Al$_4$BaCo (#51)
functional: r²SCAN
real part of the relative permittivity at 633 nm: 6.0
imaginary part of the dielectric constant at a wavelength of 633 nm: 20

Pd$_{14}$SbY (#123)
functional: r²SCAN
5p orbital population per Sb atom (occupied states): 3.1
mean energy of the filled antimony 5p states measured from the Fermi level: -4.78 eV

Ir$_2$Nb$_2$Sr (#139)
functional: r²SCAN
λ at the reflectance dip: 570 nm
minimum reflectance of the dip: 42 %

NbP4O12 (C2/c)
functional: r²SCAN
DOS effective mass m$_d$* of the conduction band: 17 m0
effective density of states in the conduction band at 300 K: 1.7e+21 per cm³
ΔE to next CB (same spin): 0.03 eV
hole DOS mass m$_{dh}$: 18 m0
N$_v$ at 300 K: 1.9e+21 per cm³
energy separation to the next valence band of the same spin: 3.00 eV

AgCd2AlS4 (I-42m)
functional: HSE06
calculated band gap: 2.47 eV

Ba2SeS (R-3m)
functional: r²SCAN+rVV10
DOS effective mass m$_d$* of the conduction band: 1.1 m0
effective density of states in the conduction band at 300 K: 2.7e+19 per cm³
spacing of the two lowest CBs: 2.80 eV
effective mass of holes: 0.96 m0
hole DOS mass m$_{dh}$: 2.0 m0
N$_v$ at 300 K: 7e+19 per cm³

CuFeGe$_2$Y (#119)
functional: r²SCAN
magnetic moment per atom: 0.00 Bohr magnetons per atom

Ca$_2$Ir$_2$Pa (#15)
functional: r²SCAN
Im ε$_{inter}$ at ħω = 0.5 eV: 44
Im ε$_{inter}$ at ħω = 0.75 eV: 29
Im ε$_{inter}$ at ħω = 1 eV: 25
Im ε$_{inter}$ at ħω = 1.25 eV: 22
Im ε$_{inter}$ at ħω = 1.5 eV: 22
Im ε$_{inter}$ at ħω = 2 eV: 18